Calculated properties

| compound | symmetry | system | method | remark | NQCC of ⁶¹Ni [MHz] | electric field gradient asymmetry parameter |
|---|---|---|---|---|---|---|
| rutile tin dioxide | P42/mnm, no. 136 | Ni substitutional on Sn, charge +1, spin 1/2, about C2v symmetry, nucleus: Ni with 6 O at 1.85 to 1.93 Å, part of the defect, 1.93 Å from the atom with the most spin | hybrid DFT (HSE06) | not checked against measurements | -10.1 | 0.70 |